First-principles data

compound  space group  case  functional  remark  result  experiment
WNb4CN4  C2  -  r2SCAN  -  enthalpy of formation -1.0 eV atom⁻¹  -
AlSc3Mn2Mg2Li4O12  P2  neutral oxygen-site vacancy (V_O)  r2SCAN+U  -  ΔM_tot per vacancy 0.00 μ_B  -
Zn3Ge5Re4O6N10(10-14) surface  R3m  -  PBEsol  may be polar  E_surf 1.7 J m-2  -
MgCu2I4  I-42m  -  r2SCAN+rVV10  -  density 4.95 g/cm3; energy above the convex hull of competing phases 55 meV/atom; cohesive energy per atom 2.85 eV atom⁻¹  -
CuLu3GeS7(11-22) surface  P6_3  -  r2SCAN  may be polar  E_surf 0.7 J m-2  -
CaSiF6  R-3  -  PBE0  -  calculated electronic band gap 10.5 eV  -
In4CuSbF20  P-1  -  HSE06+D3  -  enthalpy of formation -2.4 eV atom⁻¹  -
CePt4Ga  Cmmm  -  r2SCAN  -  density 15.14 g/cm3; energy above the convex hull of competing phases -27 meV/atom; cohesive energy per atom 5.87 eV atom⁻¹; density of states at the Fermi energy 0.57 per eV per atom  -
Sn6As4OS  Cm  -  r2SCAN  -  density 6.18 g/cm3; cohesive energy per atom 3.30 eV atom⁻¹; density of states at the Fermi energy 0.37 per eV per atom  -
Zn2PCl(110) surface  I-42d  -  r2SCAN  -  E_surf 0.5 J m-2  -
Y5Ge4Se14(100) surface  P1  -  r2SCAN+rVV10  perhaps lowered by a distortion  E_surf 0.5 J m-2  -
Zr2GeSiTe2  P-4m2  -  PBEsol  -  volume 21 Å³/atom  -
CaHgO2  R-3m  -  r2SCAN  -  enthalpy of formation -1.9 eV atom⁻¹  -
Sc2OsSi2  P4/mbm  -  r2SCAN  -  density 6.80 g/cm3; energy above the convex hull of competing phases 29 meV/atom; cohesive energy per atom 5.96 eV atom⁻¹; density of states at the Fermi energy 0.50 per eV per atom  -
SiC  R-3m  -  r2SCAN  -  density 3.18 g/cm3; energy above the convex hull of competing phases 81 meV/atom; cohesive energy per atom 6.36 eV atom⁻¹  SiC (4H, P63mc): density = 3.21 g/cm³; SiC (phase not stated): cohesive energy = 1230 kJ/mol, or 6.374 eV per atom (298 K, enthalpy of atomization at 25 C)
VCuO3  Pna2_1  -  r2SCAN+U  -  density 5.43 g/cm3  -
PdS2  Pbca  -  r2SCAN+rVV10  -  bulk modulus 51 GPa  -
IrAsSe  Pca2_1  -  G0W0 with spin-orbit coupling  -  calculated electronic band gap 1.7 eV  -
Ti4CrC5  I4/m  -  r2SCAN  -  density 5.11 g/cm3; energy above the convex hull of competing phases 41 meV/atom; cohesive energy per atom 6.77 eV atom⁻¹; density of states at the Fermi energy 0.27 per eV per atom  -
Ir2As  Fm-3m  (110) surface  r2SCAN+rVV10  -  E_surf 2.1 J m-2  -
ZnHg4Te5  R3m  -  r2SCAN+rVV10  -  density 7.49 g/cm3; energy above the convex hull of competing phases 14 meV/atom; cohesive energy per atom 1.94 eV atom⁻¹  -
FeDySi  P4/nmm  compare: mixture  RPBE  4f moments left out  maximum local magnetic moment (RPBE) 0.00 μ_B  -
Re3OsAl4Si4  P4mm  -  r2SCAN  -  enthalpy of formation -0.5 eV atom⁻¹  -
Tl4PbCdV6O24  C2/m  -  r2SCAN+U  -  density 5.81 g/cm3; energy above the convex hull of competing phases 10 meV/atom  -